Q: What does HSE give for amorphous Ge19Sb8S73 (remark: a learned potential made the glass)?
A: The calculated bandgap without tail states is 3.06 eV.

Q: What does r²SCAN with HSE06's shift give for amorphous Sb22Ge15S50Te13 (remark: a learned potential made the glass; this method failed a lab check: Tauc gap, between like materials)?
A: The calculated optical band gap E_g from the Tauc plot is 1.47 eV.

Task: estimate the r²SCAN result for amorphous 63.9Al2O3–31.9HfO2–4.2La2O3 (mol%) (remark: a learned potential made the glass).
Answer: zero-frequency dielectric constant 11.4

Q: What does r²SCAN+rVV10 give for amorphous Al67Si33 oxide (remark: a learned potential made the glass)?
A: The density ρ is 2.842 g cm⁻³, the Young's modulus is 114 GPa, the average cation coordination number is 4.28, the average distance between bonded atoms is 1.747 Å and the formation energy is -3.10 eV atom⁻¹.

Q: What does r²SCAN with HSE06's shift give for amorphous Ge50Sb20Se30 (remark: a learned potential made the glass)?
A: The refractive index (1550 nm) is 4.464.

Q: What does r²SCAN give for amorphous 78.8ZnO–21.2Ga2O3 (mol%) (remark: a learned potential made the glass)?
A: The zero-frequency dielectric constant is 12.5.

Q: What does r²SCAN+rVV10 give for amorphous 68.2SiO2–17.6B2O3–7.1BaO–7.1GeO2 (mol%) (remark: a learned potential made the glass)?
A: The density ρ is 2.507 g cm⁻³, the Young's modulus is 48.0 GPa, the average cation coordination number is 3.93, the average distance between bonded atoms is 1.718 Å and the formation energy is -2.79 eV atom⁻¹.

Task: estimate the r²SCAN result for amorphous 69SiO2–17Al2O3–14SrO (mol%) (remark: a learned potential made the glass).
Answer: formation energy -3.043 eV atom⁻¹

Task: estimate the r²SCAN with HSE06's shift result for amorphous As46Te49Se5 (remark: a learned potential made the glass).
Answer: refractive index (1550 nm) 4.547

Task: estimate the r²SCAN result for amorphous Si0.85B0.15O1.065N0.573 (remark: a learned potential made the glass).
Answer: zero-frequency dielectric constant 5.21

Task: estimate the r²SCAN with HSE06's shift result for amorphous B40N29C26H5 at 2.965 g/cm³ (remark: a learned potential made the glass; this method failed a lab check: refractive index).
Answer: refractive index (633 nm) 2.437

Q: What does r²SCAN with HSE06's shift give for amorphous Ge22Se50Te28 (remark: a learned potential made the glass)?
A: The refractive index (1550 nm) is 2.829.

Task: estimate the r²SCAN result for amorphous H48Si30C17N5 (ρ = 2.214 g/cm³) (remark: a learned potential made the glass).
Answer: zero-frequency dielectric constant 7.64

Task: estimate the r²SCAN with HSE06's shift result for amorphous Y37Si33Al30 oxynitride with 15% N (remark: a learned potential made the glass).
Answer: calculated optical band gap E_g from the Tauc plot 5.22 eV and refractive index (633 nm) 1.824

Q: What does r²SCAN give for W61Pt20Ir19 glass (remark: a learned potential made the glass)?
A: The density ρ is 19.59 g cm⁻³, the mean coordination number ⟨r⟩ is 12.2, the average distance between bonded atoms is 2.814 Å and the formation energy is 0.110 eV atom⁻¹.

Q: What does r²SCAN give for Co72Fe15B13 glass (remark: a learned potential made the glass)?
A: The density ρ is 8.354 g cm⁻³, the mean coordination number ⟨r⟩ is 12.3, the average distance between bonded atoms is 2.451 Å and the formation energy is 0.0462 eV atom⁻¹.

Task: estimate the r²SCAN result for amorphous Zn79W16Hf5 oxide (remark: a learned potential made the glass).
Answer: zero-frequency dielectric constant 15.6

Task: estimate the r²SCAN+rVV10 result for amorphous Zr57Nb34La9 oxide (remark: a learned potential made the glass).
Answer: density ρ 5.439 g cm⁻³, Young's modulus 124 GPa, average cation coordination number 6.62, average distance between bonded atoms 2.145 Å and formation energy -3.39 eV atom⁻¹

Task: estimate the r²SCAN result for amorphous Si0.54Y0.25B0.13Al0.08O1.18N0.393 (remark: a learned potential made the glass).
Answer: zero-frequency dielectric constant 8.76

Task: estimate the r²SCAN with HSE06's shift result for amorphous 57.4ZnO–28.7GeO2–11.3SnO2–2.6Al2O3 (mol%) (remark: a learned potential made the glass).
Answer: refractive index (633 nm) 1.913

Q: What does a learned potential give for amorphous 45Ta2O5–35Al2O3–20La2O3 (mol%)?
A: The density ρ is 6.176 g cm⁻³, the atomic number density is 73.22 atoms/nm³ and the average cation coordination number is 5.704.

Task: estimate the HSE result for amorphous Si42.5Al40.5La17 oxide (remark: a learned potential made the glass).
Answer: calculated band gap including tail states 5.40 eV

Q: What does r²SCAN+rVV10 give for amorphous Si0.5Al0.33Ca0.17O1.013N0.434 (remark: a learned potential made the glass)?
A: The density ρ is 2.835 g cm⁻³, the Young's modulus is 123 GPa, the average cation coordination number is 4.44, the average distance between bonded atoms is 1.905 Å and the formation energy is -2.52 eV atom⁻¹.

Task: estimate the r²SCAN result for amorphous B45N40H15 at 2.411 g/cm³ (remark: a learned potential made the glass).
Answer: zero-frequency dielectric constant 7.17

Q: What does r²SCAN+rVV10 give for amorphous C60B18N17Si5 (ρ = 2.311 g/cm³) (remark: a learned potential made the glass)?
A: The Young's modulus is 223 GPa, the mean coordination number ⟨r⟩ is 3.18, the average distance between bonded atoms is 1.512 Å, the formation energy is 0.113 eV atom⁻¹ and the P is 1.5 GPa.

Q: What does r²SCAN with HSE06's shift give for amorphous Sb42As11Se47 (remark: a learned potential made the glass; this method failed a lab check: Tauc gap, between like materials)?
A: The calculated optical band gap E_g from the Tauc plot is 1.01 eV.

Task: estimate the r²SCAN with HSE06's shift result for amorphous 83ZnO–6.4Ga2O3–10.6WO3 (mol%) (remark: a learned potential made the glass).
Answer: refractive index (633 nm) 2.029

Q: What does r²SCAN give for amorphous 59ZnO–21SiO2–20WO3 (mol%) (remark: a learned potential made the glass)?
A: The zero-frequency dielectric constant is 10.6.

Task: estimate the r²SCAN result for amorphous ZrO1.581N0.279 (remark: a learned potential made the glass).
Answer: zero-frequency dielectric constant 24.5

Q: What does r²SCAN give for amorphous 76.3ZnO–20.6WO3–3.1Ga2O3 (mol%) (remark: a learned potential made the glass)?
A: The zero-frequency dielectric constant is 12.5.

Q: What does r²SCAN+rVV10 give for amorphous Ge24Sb8Te68 (remark: a learned potential made the glass)?
A: The density ρ is 5.485 g cm⁻³, the Young's modulus is 20.4 GPa, the mean coordination number ⟨r⟩ is 2.62, the average distance between bonded atoms is 2.717 Å and the formation energy is 0.0462 eV atom⁻¹.

Q: What does r²SCAN+rVV10 give for amorphous Ga12Sb7Te43S38 (remark: a learned potential made the glass)?
A: The density ρ is 4.679 g cm⁻³, the Young's modulus is 23.6 GPa, the mean coordination number ⟨r⟩ is 2.54, the average distance between bonded atoms is 2.526 Å and the formation energy is -0.173 eV atom⁻¹.